At the DFT-LDA level, AlB2-type yttrium diboride (10-11) (6.8 Å thick layer) shows a mean density of states in a window of roughly ±0.2 eV centred on E_F of 0.460 states/eV per atom.